α-cristobalite SiO$_{2}$(101) slab with single (Q3) silanols at a coverage of 4.9 nm⁻², surface O atom (bonded to Si, and to Si of the adsorbate; 0.4 Å below the adsorbate-free surface's top heavy atom) beside the adsorbed product of the step O-H* + SiPh(OMe)3 → O-SiPh(OMe)2* + MeOH, at a coverage of 0.61/nm² | PBEsol ΔSCF on r2SCAN+rVV10 geometries (remark: its lab check passed, but had no case like this; the product may have lower forms) | core-level O 1s binding energy (from the vacuum level of the adsorbate-free surface, calibrated to one measured line) 537.96 eV | core-level O 1s binding-energy shift (relative to the substrate's own line) 0.02 eV